amorphous SiO2 with 4.1×10¹⁴ OH/cm², reaction Mo(cht)(CO)3 → Mo(cht)(CO)2* + CO (Mo(cht)(CO)3 = tricarbonyl(cycloheptatriene)molybdenum), lateral cell area 1.45 nm², under 10 Pa of gas | transition-state theory on optB88-vdW//r2SCAN+rVV10 (remark: not checked against measurements; one patch of a glass that a learned potential made; the slab has a lower form) | 250 °C desorption rate constant of the gaseous product, as log10(k/s⁻¹): 12.7
acetic acid adsorbed on Ge(100)-(2×1), with one H on each dimer atom, not dissociated, surface concentration 0.78E14 cm-2 | r2SCAN+rVV10 | d_min(O_ads···Ge_surf), nonbonded: 3.19 Å | largest C-O bond length change upon adsorption: -0.010 Å | largest C-H bond length change upon adsorption: -0.006 Å | largest C-C bond length change, adsorbed minus free molecule: -0.002 Å